Simulation summary

Within r2SCAN+rVV10, the reaction Si-O + H2 → Si-H + H-O of one molecule with one Si-O bond in MgSiO3 (amorphous) (at one 1.62 Å bond picked for a low product, with the attacked Si bonded to 4 O, and the leaving O to 1 Si and 2 Mg at angles of 91° and 170° to the bond, at the transition state) (remark: a learned potential made the glass; other bonds change too) is found to have an imaginary wavenumber with the rest of the glass held still of 1035 cm-1, a distance from the attacked Si to the leaving O of 1.92 Å, a distance from the attacked Si to the molecule's attacking H of 1.70 Å, a distance from the molecule's attacking H to the transferred H of 1.07 Å and a distance from the leaving O to the transferred H of 1.16 Å.
The reaction Si-O + H2O → Si-OH + H-O of one molecule with one Si-O bond in amorphous TiSi2O6 (at one 1.64 Å bond picked for a low product, with the attacked Si bonded to 4 O, and the leaving O to 1 Si and 1 Ti at an angle of 140° to the bond, at the transition state) was studied in r2SCAN+rVV10 (remark: a learned potential made the glass), where its imaginary wavenumber with the rest of the glass held still equals 33 cm-1, its distance from the attacked Si to the leaving O equals 2.29 Å, its distance from the attacked Si to the molecule's O equals 1.73 Å, its distance from the molecule's O to the transferred H equals 0.98 Å and its distance from the leaving O to the transferred H equals 1.82 Å.
Within r2SCAN+rVV10, the reaction Si-Si + CH3OH → Si-OCH3 + H-Si of one molecule with one Si-Si bond in a-Si:H with 10 at.% H (H12Si108 model) (at one 2.38 Å bond picked as typical, with the attacked Si bonded to 4 Si, and the leaving Si to 4 Si at angles of 96°, 110° and 131° to the bond, at the transition state) (remark: a learned potential made the glass; other bonds change too; the highest of 2 saddles) is found to have an imaginary wavenumber with the rest of the glass held still of 1128 cm-1, a distance from the attacked Si to the leaving Si of 2.62 Å, a distance from the attacked Si to the molecule's O of 3.07 Å, a distance from the molecule's O to the transferred H of 1.52 Å and a distance from the leaving Si to the transferred H of 1.83 Å.
Within r2SCAN+rVV10, the reaction Ge-Se + H2 → Ge-H + H-Se of one molecule with one Ge-Se bond in GeSe2 (amorphous) (at the saddle point for breaking a typical 2.37 Å bond between the Ge under attack (4 Se neighbors) and the leaving Se (2 Ge neighbors, bond angle 98°)) (remark: a learned potential made the glass; other bonds change too) is found to have an imaginary wavenumber with the rest of the glass held still of 223 cm-1, a distance from the attacked Ge to the leaving Se of 4.38 Å, a distance from the attacked Ge to the molecule's attacking H of 2.07 Å, a distance from the molecule's attacking H to the transferred H of 0.80 Å and a distance from the leaving Se to the transferred H of 2.13 Å.
The reaction Si-O + HBr → Si-Br + H-O of one molecule with one Si-O bond in amorphous SiOCN with 11% H (modelled as Si40O40N18C10H14) (at one 1.61 Å bond picked as typical, with the attacked Si bonded to 2 O, 1 N and 1 C, and the leaving O to 2 Si at an angle of 152° to the bond, at the transition state) was studied in r2SCAN+rVV10 (remark: the glass is a bond-switching model; the attacked bond doesn't fully break), where its imaginary wavenumber with the rest of the glass held still equals 220 cm-1, its distance from the attacked Si to the leaving O equals 1.77 Å, its distance from the attacked Si to the molecule's Br equals 2.80 Å, its distance from the molecule's Br to the transferred H equals 3.11 Å and its distance from the leaving O to the transferred H equals 0.98 Å.